Calculated properties

## SnGeSi₂O₈ (space group P2/m), V_Si× defect, 48-atom cell, from the pure elements
DFT-PBEsol results
defect formation enthalpy ΔHf: 13.94 eV

## WN2 (space group P6422), (11-20) surface, 12.6 Å film
HISS+SOC results
calculated energy gap: 0.00 eV